DFT results

GeSi5N8 (space group I-4) was studied in HSE06+D3(BJ), where its computed largest gap near EF equals 5.131 eV and its computed energy gap between occupied and unoccupied states equals 5.131 eV.